Simulation summary

Task: estimate the DFT-r2SCAN result for cubic Ag$_4$Ru$_4$O$_{13}$ [F$\bar{4}$3m, No. 216].
Answer: density 6.71 g/cm³, cohesive energy 4.21 eV/atom and states at Fermi level 0.206 per eV per atom

Task: estimate the DFT-r2SCAN result for trigonal zinc tantalate [P$\bar{3}$1m, No. 162].
Answer: shear modulus 57 GPa and Young's modulus 153 GPa

Q: What does DFT-HSE06 give for CuMg15Ni16O32 [I4/mmm]?
A: The formation energy is -2.09 eV per atom.

Task: estimate the r2SCANh result for Ba24Mo7SeO48 [P-1].
Answer: magnetic moment 0.00 μB per atom